Simulation summary

Calculations on hexagonal RaO (P63/mmc) with LDA (VWN) yield a calculated band gap of 1.9 eV.
With HSE06, we obtain for the (100) face of orthorhombic Rh5Ge2Si (Pbam) (10.7 Å film) (remark: doubtful: it includes the strain energy of another functional's geometry) a surface energy γ of 1.8 J/m².
Calculations on the (010) surface of InAl3Sb4 (Cm) (11.1 Å film) with GGA-PBEsol yield an IP of 4.8 eV.
Calculations on rhombohedral MgSc4PtCu2 (R-3m) with r²SCAN-L yield a density of states within about 0.4 eV of the Fermi energy of 0.786 states/eV per atom.
With HISS, we obtain for the (11-20) face of trigonal RhCu2Al3 (P-3m1) (4.2 Å film) an E_vac − EF of 4.8 eV.
Calculations on orthorhombic PtNi2B (Cmcm) with PET-OMat-S (machine-learned potential) yield a formation energy of -0.2 eV per atom.
Calculations on the (100) face of tetragonal Pb3SnSe4 (I4/mmm) (6.1 Å film) with GGA-PBEsol yield a surface energy γ of 0.2 J/m².
Calculations on the (100) face of orthorhombic Mg3IrCu (Cmcm) (6.7 Å film) with r²SCAN (remark: doubtful: the cell's symmetry or starting geometry may have kept it from a lower structure) yield a density of states within about 0.2 eV of the Fermi energy of 0.442 states/eV per atom.